Computed values

harmonic transition-state theory on RPBE//rev-vdW-DF2 run on reaction Ir(C2H4)2(Cp)* → Ir(C2H4)2* + (Cp)* on Ir(211) (remark: an adsorbate's ring lies on the surface, and has nearly left its metal; the saddle has no imaginary mode on a rigid slab; it probably has a faster way to split) finished: log10 of the forward rate constant in s⁻¹ (200 °C) = 12.4, log10 of the forward rate constant in s⁻¹ (300 °C) = 12.4, log10 of the forward rate constant in s⁻¹ (400 °C) = 12.4
harmonic transition-state theory on rev-vdW-DF2 run on H₂O(ad) → OH(ad) + H(ad) on Cp/Rh(111) (Cp precoverage 1.9 × 10¹⁴ cm⁻²), 1.57 nm² cell (remark: this method missed its lab check on clean surfaces' barriers) finished: log10 of the forward rate constant in s⁻¹ (200 °C) = 5.3, log10 of the forward rate constant in s⁻¹ (300 °C) = 6.4, log10 of the forward rate constant in s⁻¹ (400 °C) = 7.1, log10 of the backward rate constant in s⁻¹ (300 °C, per site at unit coverages) = 6.7, log10 of the reaction probability per collision from the gas (300 °C, if the layer doesn't block it) = -4.4